formula  symmetry  case  theory  (PF/τ)_max (300 K) [×10¹⁰ W/(m K² s)]  (PF/τ)_max (600 K) [×10¹⁰ W/(m K² s)]  (PF/τ)_max (900 K) [×10¹⁰ W/(m K² s)]
Ga2Ru  Fddd  free carriers (electrons)  HSE06 + spin-orbit coupling  20  56  91